Simulation summary

compound; space group; theory; formation energy [eV per atom]
MnAuNiIn; F-43m; PBEsol; 0.0